Simulation summary

Calculations on Pt on the Au site (PtAu) in Au₃Ni₂Ti₃ (space group P6̄2m) (1 of 9 replaced) with r2SCAN+rVV10 yield a DOS within ~0.4 eV of EF of 0.760 states/eV per atom.